Simulation summary

| compound | space group | functional | calculated widest gap near the Fermi level [eV] | calculated gap between filled and empty levels [eV] |
|---|---|---|---|---|
| AsOF | P21/c | DD-r2SCANH | 7.123 | 7.123 |